Computed values

Within DD-r²SCAN, Be on Si's site in diamond cubic Si in Fd-3m (in its lowest form at each charge) is found to have an isotropic elastic dipole in charge state -2 with the Fermi level at the VBM (positive for lattice expansion) of -4.5 eV.